Calculations on SiU3 (I4/mcm) with HSE06 yield a mean density of states in a window of roughly ±0.4 eV centred on E_F of 1.116 states/eV per atom.

Calculations on AlCu4 (P213) (biaxially strained by +1% in the (110) plane) with PBEsol (remark: doubtful) yield a mean density of states in a window of roughly ±0.4 eV centred on E_F of 0.308 states/eV per atom.

Calculations on Ti4NbW3Cu4 (P-1) with PBEsol yield a mean density of states in a window of roughly ±0.4 eV centred on E_F of 0.665 states/eV per atom.

Calculations on V2GaS4 (I41/amd) (-2% uniaxial strain along [110]) with HSE06 (remark: doubtful: the run may have ended in a false, metastable or unconverged electronic or spin state) yield a mean density of states in a window of roughly ±0.4 eV centred on E_F of 0.158 states/eV per atom.

Calculations on Ag2Al2NiRh (P4mm) (at 5 gigapascals) with LDA yield a mean density of states in a window of roughly ±0.4 eV centred on E_F of 0.610 states/eV per atom.

With HISS, we obtain for CoNi3Si4V4 (Pmm2) a mean density of states in a window of roughly ±0.4 eV centred on E_F of 0.267 states/eV per atom.

With PBEsol, we obtain for C4Hf5N2Zr (C2/m) a mean density of states in a window of roughly ±0.4 eV centred on E_F of 0.171 states/eV per atom.

With PBEsol, we obtain for Al3BaCu6Eu2 (C2/m) ((010) biaxial strain, ε_∥ = +3.6%, ε_⊥ = 0) a mean density of states in a window of roughly ±0.4 eV centred on E_F of 1.482 states/eV per atom, a spin polarisation near the Fermi level of 65.36 %, a maximum local spin moment of 6.797 μB, an E_strain of 20.57 meV/atom and a mean in-plane normal stress in the tension-positive convention of 4.140 GPa.

Calculations on Ir2La2Mn (C2/m) with PBEsol+U+SOC yield a mean density of states in a window of roughly ±0.4 eV centred on E_F of 0.783 states/eV per atom, a maximum local spin moment of 3.107 μB and a largest magnitude of the atomic orbital moment μ_L of 0.024 μB.

Calculations on Ga3Ta5 (I4/mcm) with r2SCAN+rVV10 yield a mean density of states in a window of roughly ±0.4 eV centred on E_F of 0.536 states/eV per atom.

With LDA+SOC, we obtain for AlCr4Ga (P4/nmm) a mean density of states in a window of roughly ±0.4 eV centred on E_F of 0.793 states/eV per atom.

With MS-PBEl, we obtain for La4Bi3Te (Fmmm) a mean density of states in a window of roughly ±0.4 eV centred on E_F of 0.341 states/eV per atom.

Calculations on B2Ti3Zr (P1) (ordered P1 structure with 46% unlike-atom pairs) with OFR2 yield a mean density of states in a window of roughly ±0.4 eV centred on E_F of 0.787 states/eV per atom.

With PBEsol, we obtain for Mo5TaTi2 (P42/mmc) a mean density of states in a window of roughly ±0.4 eV centred on E_F of 1.017 states/eV per atom and an energy relative to the ordered I4/mmm structure of 1.417 meV/atom.

Calculations on Ru3Pd3Al5Sn (Cmm2) with PBEsol yield a mean density of states in a window of roughly ±0.4 eV centred on E_F of 0.255 states/eV per atom.

With BLYP, we obtain for CoFe2Mn3 (P2/m) a mean density of states in a window of roughly ±0.4 eV centred on E_F of 1.291 states/eV per atom and a maximum local spin moment of 1.211 μB.